First-principles data

r2SCAN+rVV10 gives a surface O atom (bonded to 2 Al, and to Ir of the adsorbate; accepting an H bond from O; 0.1 Å below the adsorbate-free surface's top heavy atom) beside the adsorbed product of the step O-H* + Ir(acac)3 → O-Ir(acac)2* + Hacac on hydroxylated alpha-phase Al2O3 (0001) with 15.3 × 10¹⁴ bridging OH groups per cm² (coverage 0.73 per nm²) (remark: the product may have lower forms) a shortest bond length O-Al of 1.80 Å, a longest bond length O-Al of 1.92 Å, a bond length O-Ir (to the adsorbate) of 2.03 Å and a hydrogen-bond length from H to its acceptor (accepted from O) of 2.02 Å.